Computed values

According to linear response in PBEsol, cubic Sc3MgN [Pm-3m, #221] has an electron-phonon coupling constant of 0.48. At the r2SCAN+rVV10 level, monoclinic As2Se3 [P21/c, #14] shows a lattice contribution to the thermal conductivity along a at 300 K (Boltzmann transport, r2SCAN functional) of 1.75 W m-1 K-1, a lattice thermal conductivity along the b axis at 300 K (BTE, r2SCAN) of 0.69 W m-1 K-1, a lattice thermal conductivity along the c axis at 300 K (BTE, r2SCAN) of 3.19 W m-1 K-1, a MFP below which phonons contribute 50% of κ_lat at 300 K (r²SCAN, BTE) of 17.9 nm, an average lattice thermal conductivity κ_L at 300 K without isotope scattering (Boltzmann transport equation, r2SCAN) of 1.93 W m-1 K-1 and a 4ph scattering rate Γ_4ph normalised by the total rate for heat-carrying modes at 300 K (BTE with r2SCAN force constants) of 8.6 %. As measured, As2Se3 (amorphous) has a thermal conductivity of 0.24 W/(m K). At the r²SCAN level, orthorhombic La3ZnO [Imma, #74] shows a net magnetic moment μ of 0.00 Bohr magnetons per atom. According to r²SCAN, tetragonal Y5AlTe4 [I4/m, #87] has a shear modulus G of 35 GPa and a Young's modulus E of 87 GPa. According to MPB, on r2SCAN with the gap of HSE06, trigonal In4Sb2S9 [P-3c1, #165] has a shortest anomalous-dispersion wavelength λ_min of a waveguide of 992 nm. At the r²SCAN level, spinel Lu2CdSe4 shows a net magnetic moment μ of 0.00 Bohr magnetons per atom. At the r²SCAN level, TbNi2Ir3 [P6/mmm] shows an incompressibility of 230 GPa. According to r2SCAN, Reuss's bound at 300 K, polar orthorhombic ZrO2 has a bulk modulus in the Reuss approximation at T = 300 K from the r2SCAN meta-GGA of 194.6 GPa. As measured, ZrO2 (ZrO2 type, 7-coordinated, P21/c) has a bulk modulus of 210 GPa. According to HSE06, orthorhombic Mg2Cd3TeS4 [Cmc21, #36] has a calculated VBM–CBM gap of 2.51 eV. According to r2SCAN+rVV10, a (110)-oriented surface of monoclinic SrWN3 [P21/c, #14] has a surface energy per unit area of 1.07 J m-2. At the r2SCAN+U level, orthorhombic MnGaGeO5 [Pnnm, #58] shows a shear modulus G of 57 GPa and a Young's modulus E of 147 GPa. According to PBEsol with the coupling to phonons, orthorhombic Nb6GaC4 [Cmcm, #63] has a Sommerfeld constant γ of 14.55 mJ/(mol K²). According to G₀W₀@r2SCAN, orthorhombic LiSr2Ge3 [Fmmm, #69] has a G0W0 band narrowing at the Fermi level (r2SCAN starting point) of -4 %, a r2SCAN+G0W0 occupied QP bandwidth of 4.28 eV and a quasiparticle renormalization factor Z at E_F from G₀W₀ on top of r²SCAN of 0.681. According to r²SCAN, hexagonal CaAs2O6 [P63/mcm, #193] has a calculated VBM–CBM gap of 4.43 eV. According to r²SCAN, Ag2Au8In [C2/m] has a minimum over directions of the r2SCAN phonon-limited resistivity ρ at 300 K of 7.02 μΩ-cm. According to r2SCAN+rVV10, orthorhombic SrO3 [Aea2, #41] has a net magnetic moment μ of 0.00 Bohr magnetons per atom. According to r2SCAN+rVV10, a (012)-oriented surface of triclinic BiTiNbO6 [P1, #1] has a surface energy per unit area of 1.01 J m-2. At the r²SCAN level, Pr4Ni3C5 [C2/m] shows an avg. imaginary dielectric constant from band-to-band transitions (800–2500 nm) of 28.3, an average C_abs/V of a small sphere in water (λ = 700–1350 nm) of 6.4 μm² per μm³ and an average C_abs/V of a small sphere in water (λ = 400–700 nm) of 20.8 μm² per μm³. According to r²SCAN, Sr3HgN [Pm-3m] has a shear modulus G of 33 GPa and a Young's modulus E of 79 GPa. According to HSE06, monoclinic LaMoO4 [P21/c, #14] has a calculated minimum vertical gap between the valence and conduction bands of 1.61 eV, a calculated band gap with SOC of 1.58 eV, a crystal density of 6.22 g/cc and an E_compound − E_competing phases of 84 meV per atom. At the r2SCAN+rVV10 level, a (11-23)-oriented surface of rhombohedral In3S [R-3m, #166] shows a surface energy per unit area of 0.48 J m-2. According to HSE06, orthorhombic CsCuCdS2 [Cmme, #67] has a calculated VBM–CBM gap of 3.11 eV. According to r²SCAN, orthorhombic CaNbO3 has a √⟨v_F²⟩ of 4.89 10⁵ m/s, a plasma frequency for light polarized along a of 4.23 eV, a plasma energy along the b direction of 4.03 eV and a plasma frequency along the c axis of 3.88 eV. According to r²SCAN, tetragonal Cu2BeSiS4 [I-42m, #121] (temperature: 600, carriers: electrons, doping: 19) has a longitudinal elastic constant c_l (input to AMSET) of 155 GPa. At the r2SCAN+rVV10 level, tetragonal Ga4GeBi2Te [I-42m, #121] shows an average volume per atom of 28.8 Å3/atom. According to r²SCAN, orthorhombic BaFe2OS2 [Pmmn, #59] has an incompressibility of 55 GPa. At the r²SCAN level, Ta2Ru [I4/mmm] shows a width of the energy window where the principal components of Re ε differ in sign of 0.00 eV, a CIELAB chroma of 5, a CIELAB lightness of 78, a CIE a* of -1, a color coordinate b* of -5 and a minimum plasma energy over polarizations of 4.73 eV. At the Meep, on r2SCAN level, tetragonal LiTb2Bi4 [P-4m2, #115] shows an extinction ratio of the wire grid at 193 nm of 11.9 dB and a wire-grid transmittance T at λ = 193 nm of 27 %. At the r2SCAN, from the Fermi surface level, tetragonal Mg2CoAl8 [P4/mmm, #123] shows a ⟨ω_p⟩ of 5.86 eV. At the r²SCAN level, orthorhombic Hf3SiN [Cmcm, #63] shows a crystal density of 12.13 g/cc, an E_compound − E_competing phases of -6 meV per atom, an E_coh per atom of 6.96 eV atom⁻¹ and a N(E_F) of 0.40 per eV per atom. At the HSE06 level, monoclinic Na3SiTe3 [P21/c, #14] shows a calculated VBM–CBM gap of 2.72 eV. At the r2SCAN+rVV10 level, rhombohedral ZnSnBiSb [R3m, #160] shows an E_f of 0.04 eV atom⁻¹.